{"compound": "SrBi2O6", "space_group": "P-31m, No. 162", "system": "at 9 GPa", "method": "r2SCAN", "static dielectric constant": 10.9}